According to DFT-PBEsol, MgCoNi2C (space group P4/mmm) has a volume of 10.6 Å³/atom.

According to MS1, CuZnHgBO4 (space group I-4) has a theoretical band gap of 0.00 eV.

According to PBEsol on HSE06 bands with spin–orbit coupling, WSSe (space group P-3m1) has an electron mobility at 300 K (mean over directions) of 204.3 cm²/(V s), an electron mobility at 300 K (in the basal plane) of 204.2 cm²/(V s), an electron mobility at 300 K (along c) of 204.6 cm²/(V s), an electron mobility at 300 K (in the strained plane, on average) of 204.2 cm²/(V s), an electron mobility at 300 K (normal to the strained plane) of 204.6 cm²/(V s) and a hole mobility at 300 K (mean over directions) of 323.7 cm²/(V s).

According to DFT-r2SCAN, La3CuGe3 (space group Imm2) (-1% (001) biaxial strain) has a lattice constant a of 4.149 Å, a lattice constant b of 4.424 Å, a lattice constant c of 18.80 Å, a density of 6.718 g/cm³, a mean distance to the nearest neighbour of 2.742 Å and a shortest distance from Ge to its first shell of neighbours of 2.365 Å.

According to DFT-r2SCAN, KLiZnTe2 (space group P3m1) (remark: without LO-TO splitting) has a highest zone-center phonon of 335 cm-1.

At the DFT-PBEsol level, Zr3IrGa5 (space group P-62m) shows a volume of 17.0 Å³/atom.

According to DFT-PBEsol, Zn4Si3GeN8 (space group P1) has an electron effective mass of 0.29 m_e.

According to PET-OMat-S (machine-learned potential), TaPt2Cu (space group Pmmm) has a formation energy of -0.51 eV/atom.

At the PET-OMAD-S (machine-learned potential) level, Al2B3N4As (space group Imm2) shows a volume of 9.0 Å³/atom.

At the DFT-HSE06 level, ordered Sr0.25Ca0.75O (space group Pm-3m) shows a theoretical band gap of 5.02 eV.

According to DFT-PBEsol, Ti3Ru (space group Immm) (+1% (001) biaxial strain) has a density of states within about 0.2 eV of the Fermi level of 1.104 states/eV per atom, a mean Fermi velocity of 2.710 10⁵ m/s, an energy relative to the unstrained cell of 2.687 meV/atom and a mean in-plane stress, positive in tension of 2.790 GPa.

According to vdW-DF3-opt1, HfCr2SiC4 (space group P3m1) has a density of states within about 0.2 eV of the Fermi level of 0.453 states/eV per atom.

According to HSE12s, ordered Hf0.5Ti0.5Ni2 (space group F-43m) has a theoretical band gap of 0.00 eV.

According to DFT-r2SCAN, BiSbOSe2 (space group Cmc21) (remark: doubtful: the cell and its end members may not have kept one structure) has an energy of mixing from Bi2OSe2 and Sb2OSe2 in the Cmc21 structure of 25.47 meV/atom.

At the vdW-DF-cx level, NaN3 (space group I4/mcm) shows a volume of 12.8 Å³/atom.

At the DFT-PBEsol level, MnPt8 (space group I4/mmm) shows a density of states within about 0.2 eV of the Fermi level of 1.208 states/eV per atom, a spin polarisation near the Fermi level of 27.91 %, a shear modulus (Hill average) of 86.67 GPa, a Young's modulus (Hill average) of 234.8 GPa, an elastic constant C11 of 398.6 GPa and an elastic constant C12 of 182.7 GPa.

According to DFT-r2SCAN, BaSb2B2O7 (space group R32) has a lowest optical phonon at the zone centre (negative if imaginary) of 67.54 cm⁻¹, a mean electronic relative permittivity of 3.958, a long-wavelength refractive index (mean over directions) of 1.989 and a birefringence (extraordinary less ordinary index) of -0.259.

At the PET-OMAD-S (machine-learned potential) level, KCu3SSe (space group P3m1) shows a volume of 23.7 Å³/atom.

At the DFT-HSE06 level, GeSe2 (germanium(IV) selenide) (space group Pa-3) (remark: without LO-TO splitting) shows a highest zone-center phonon of 273 cm-1.

At the GFN1-xTB (tight binding) level, Ge2Si3C2 (space group R3m) (at a pressure of 2 GPa) shows a density of states within about 0.4 eV of the Fermi level of 0.138 states/eV per atom.

According to r²SCAN+rVV10, GaAl3BP5 (space group R3m) (-1% biaxial strain in the (0001) plane) has an energy relative to the unstrained cell of 2.456 meV/atom and a mean in-plane stress, positive in tension of -2.139 GPa.

According to DFT-PBEsol, Ta3Co (space group P4/mmm) (remark: without LO-TO splitting) has a highest zone-center phonon of 203 cm-1.

According to OFR2, Nb4CSb2P (space group P-3m1) has a volume of 17.2 Å³/atom.

At the PET-OMAD-S (machine-learned potential) level, CuPt-ordered Ga0.5Al0.5As (at a pressure of 0.5 GPa) shows a mean lattice thermal conductivity at 300 K of 31.59 W/(m K), a lattice thermal conductivity across the c axis at 300 K of 32.60 W/(m K), a lattice thermal conductivity along the c axis at 300 K of 29.58 W/(m K) and a mean lattice thermal conductivity at 300 K with a single isotope of each element of 31.96 W/(m K). Experiment gives Ga0.5Al0.5As (alloy, F-43m) at ambient pressure a thermal conductivity of 11 W/(m K) (alloy).

According to DFT-r2SCAN, Hf2AlN (space group Immm) has a lowest optical phonon at the zone centre (negative if imaginary) of 117.5 cm⁻¹.

According to DFT-PBEsol, Be4SO7 (space group F-43m) has a bulk modulus of 204 GPa.

According to SG4, InGa4P4Sb (space group R3m) (+6.75% shear strain between [11-20] and [1-100]) has a theoretical band gap of 0.00 eV.

According to SevenNet-0 (machine-learned potential), ordered Zr0.5Ti0.5Ni3 (space group Cmmm) has a volume of 12.5 Å³/atom.

At the r²SCAN+rVV10 level, HfSn2GeO8 (space group Cmmm) shows a theoretical band gap of 2.60 eV.

According to PET-OMat-S (machine-learned potential), Ba2InSi3 (space group Cm) (remark: without LO-TO splitting) has a highest zone-center phonon of 333 cm-1.

According to HISS, zinc-blende CdS (space group F-43m) (-2% uniaxial strain along [001]) has a theoretical band gap of 2.52 eV. In the lab, unstrained CdS (zincblende, F-43m) shows a band gap of 2.4 eV (300 K, direct).

According to vdW-DF3-opt2, Si3GeSn2 (space group P3m1) (-1.5% (0001) biaxial strain) has a density of states within about 0.2 eV of the Fermi level of 0.028 states/eV per atom, an energy relative to the unstrained cell of 5.435 meV/atom and a mean in-plane stress, positive in tension of -2.226 GPa.